| compound | case | method | remark | mean effective coordination number of Ba | mean bond length of Ba [Å] | mean Bader charge of Ba [e] | shortest distance from Ba to O vacancy [Å] | mean change in the bond vectors far from the dopants [Å] |
|---|---|---|---|---|---|---|---|---|
| unsupported 6-cation-layer (001) slab cleaved from ferroelectric o-ZrO₂ (Pca21) | polar axis c, 1×2 cell, with 2 × (OH⁻ added on the positive face and H⁺ added on the negative face), doped with 1 Ba for Zr and 1 O vacancy per 53 Å² cell, dopants in the middle layers | r²SCAN+rVV10 | not checked against measurements | 8.6 | 2.699 | 1.55 | 1.66 | 0.15 |